First-principles data

Ag2HgGeSe2Te2 in P1 by evGW@r2SCAN (remark: doubtful) => calculated electronic band gap 0.81 eV